Ni2Rb2S4U in C2/m, no. 12
functional: DFT (r2SCAN)
volume: 23 Å³ per atom

NpHTeI in R3m
functional: r2SCAN+rVV10
plasma frequency: 1.63 eV
rms Fermi velocity: 2.54 ×10⁵ m/s
resistivity times mean free path: 49.3 ×10⁻¹⁶ Ω m²
lowest plasma frequency: 0.81 eV
highest plasma frequency: 1.91 eV
resistivity times mean free path along best axis: 36.8 ×10⁻¹⁶ Ω m²